Formula	Symmetry	System	Functional	Result
zinc silicon nitride (ZnSiN2)	P3m1, no. 156	(0001)-plane biaxial strain: +1.5%	vdW-DF-cx	E(ε) − E(0) 5.295 meV atom⁻¹; average in-plane stress (tensile positive) 5.323 GPa
Al2InN3	I4/mmm, no. 139	-	DFT (LDA)	formation energy from the elements -0.9 eV/atom